DFT results

crystal, symmetry, functional, net moment [μB per atom]
NiRh3As2, P-4m2, DFT (r2SCAN), 0.00
zinc indium telluride, I-4, HSE06+D3, 0.00